DFT results

Crystal	System	Functional	Remark	Result
Si-O bond breaking by H₂SO₄(aq) in SiO₂ modeled as a Si(OSiH₃)₂(OH)-OSiH₃ cluster	associative mechanism, 3 additional explicit waters, preformed etchant complex at 1 mol/L	PBE0-D3(BJ)/SMD//B3LYP-D4	this method missed its lab check; in ωB97M-V/SMD it lies below a neighboring minimum, so is no barrier from that side	Gibbs energy at 25 °C of the second transition state, where the silicon–oxygen bond breaks, referenced to infinitely separated reactants 71.1 kJ mol⁻¹
the aqueous cleavage of the In-O bond of InF2(H2O)-OIn(OH)2(H2O) (a cluster model of In2O3) by HF with H3O⁺	3 further explicit waters, etchant at 1 mol/L, its parts already together, a path on which the metal first binds the new group	ωB97M-V/C-PCM//B3LYP-D4	this method missed its lab check; in ωB97M-V/SMD it lies below a neighboring minimum, so is no barrier from that side; includes the metal's uptake of water; the metal may hold too few waters; forms with a further bridge, which can be much lower, were left out	Gibbs energy at 25 °C of the second transition state, where the indium–oxygen bond breaks, referenced to infinitely separated reactants -124.3 kJ mol⁻¹
the aqueous cleavage of the Si-O bond of Si(CH2Cl)(OH)2-OSiH3 (a cluster model of a low-k film or a silane's monolayer) by HF with H3O⁺	3 further explicit waters, etchant at 1 mol/L, its parts already together, associative path	LC-ωPBE-D3(BJ)/SMD//B3LYP-D4	this method missed its lab check; in ωB97M-V/SMD it lies below a neighboring minimum, so is no barrier from that side	relative Gibbs energy of TS2 (hydrogen transfer, 25 °C, separated reactants as zero) 43.7 kJ mol⁻¹
aqueous Hf–N bond cleavage by H₂O₂ (O–O bond intact) in the Hf(OH)₃-NHHf(OH)₃ cluster model of an oxidized hafnium nitride surface	pathway with the entering group first bound to the metal, at 1 M etchant with 3 more explicit waters	LC-ωPBE-D3(BJ)/SMD//B3LYP-D4	this method missed its lab check; in ωB97M-V/SMD it lies below a neighboring minimum, so is no barrier from that side; includes the metal's uptake of water; the metal may hold too few waters; forms with a further bridge, which can be much lower, were left out	ΔG‡ of TS2 (Hf–O bond making with H transfer, 25 °C) measured from the separated reactants -174.3 kJ mol⁻¹
hydrolysis of the Ga–As bond in the GaAs cluster model Ga(OH)₂(H₂O)-AsH₂ by H2O in aqueous solution	hydrolyzed in pure water, 4 more waters included explicitly	LC-ωPBE-D3(BJ)/SMD//B3LYP-D4	this method missed its lab check; in ωB97M-V/SMD it lies below a neighboring minimum, so is no barrier from that side; includes the metal's uptake of water; the metal may hold too few waters	Gibbs energy at 25 °C of the second transition state, where the gallium–arsenic bond breaks, referenced to infinitely separated reactants 19.0 kJ mol⁻¹
Si–N bond cleavage by HF together with H₃O⁺ in the silicon nitride cluster model Si(NHSiH₃)F₂-NHSiH₃ in aqueous solution	associative mechanism, 3 additional explicit waters, preformed etchant complex at 1 mol/L	LC-ωPBE-D3(BJ)/SMD//B3LYP-D4	this method missed its lab check; in ωB97M-V/SMD it lies below a neighboring minimum, so is no barrier from that side	relative Gibbs energy of TS2 (hydrogen transfer, 25 °C, separated reactants as zero) 31.3 kJ mol⁻¹; Gibbs free energy of TS4 (Si–O bond formation) relative to the separated reactants at 25 °C -8.1 kJ mol⁻¹
aqueous cleavage of the Si-Ge bond of Si(OSiH3)2(GeH3)-GeH3 (a cluster model of SiGe under its native oxide) by water	pure water, 3 explicit water molecules added, direct reaction, no adduct formed	r2SCAN-D4/SMD//B3LYP-D4	this method missed its lab check; in ωB97M-V/SMD it lies below a neighboring minimum, so is no barrier from that side	relative Gibbs energy of TS2 (hydrogen transfer, 25 °C, separated reactants as zero) 32.8 kJ mol⁻¹
OH⁻-induced splitting of Ga(OH)₂(H₂O)-PH₂ (GaP model cluster) at its Ga–P bond under aqueous conditions	with 3 extra water molecules treated explicitly, 1 mol L⁻¹ etchant, via hydrolysis	DLPNO-CCSD(T)/CBS//B3LYP-D4 plus ωB97M-V/SMD solvation	this method missed its lab check; in ωB97M-V/SMD it lies below a neighboring minimum, so is no barrier from that side; includes the metal's uptake of water; the metal may hold too few waters	relative Gibbs energy of TS2 (hydrogen transfer, 25 °C, separated reactants as zero) 19.6 kJ mol⁻¹
Ge-O bond breaking by HF(aq) in GeO₂ modeled as a Ge(OH)₃-OGe(OH)₃ cluster	associative pathway, 3 additional explicit waters, etchant concentration 1 mol/L	ωB97M-V/SMD//B3LYP-D4	this method missed its lab check; in ωB97M-V/SMD it lies below a neighboring minimum, so is no barrier from that side	relative Gibbs energy of TS2 (hydrogen transfer, 25 °C, separated reactants as zero) 12.2 kJ mol⁻¹
reaction in which H₂O₂ in water oxidizes the gallium–nitrogen bond of the GaN model cluster Ga(OH)₂(H₂O)-NH₂	stepwise oxidative pathway, 1 M etchant, 3 added explicit waters	ωB97M-V/C-PCM//B3LYP-D4	this method missed its lab check; probably too high, as this functional overestimates saddles with a long O-O bond; includes the metal's uptake of water; the metal may hold too few waters	Gibbs energy at 25 °C of the 2nd TS (forming bond N–O, breaking bonds Ga–N and O–O, one hydrogen transfer) minus that of the separated reactants 155.3 kJ mol⁻¹
aqueous cleavage of the Si-O bond of Si((CH2)3NH2)(OH)2-OSiH3 (a cluster model of a low-k film or a silane's monolayer) by water	associative reaction in pure water with 3 more waters included explicitly	PBE0-D3(BJ)/SMD//B3LYP-D4	this method missed its lab check; in ωB97M-V/SMD it lies below a neighboring minimum, so is no barrier from that side	relative Gibbs energy of TS2 (hydrogen transfer, 25 °C, separated reactants as zero) 60.3 kJ mol⁻¹
the aqueous cleavage of the Ge-Ge bond of GeH2F-GeH3 (a cluster model of germanium) by OH⁻	3 further explicit waters, etchant at 1 mol/L, associative path	ωB97M-V/C-PCM//B3LYP-D4	this method missed its lab check; no saddle was found, so a constrained structure stands in for it	ΔG‡ of TS2 (Ge–Ge scission, 25 °C) measured from the separated reactants 57.2 kJ mol⁻¹